{"formula": "Zr₃Ag", "sg": "#221", "xc": "r2SCAN+rVV10", "energy relative to competing phases [meV atom⁻¹]": 136, "DOS(EF) [per eV per atom]": 1.53}
{"formula": "MgNi₃Ge₂", "sg": "#183", "xc": "DFT-PBEsol", "modulus of rigidity (G) [GPa]": 61, "elastic modulus (E) [GPa]": 157}
{"formula": "LiGaAl₃P₃S₂", "sg": "#36", "xc": "r2SCANh", "theoretical energy band gap [eV]": 3.0}
{"formula": "Ba2LaGaTeSe4", "sg": "Ima2", "case": "(001) surface", "xc": "DFT-r2SCAN", "surface energy γ [J/m2]": 0.4}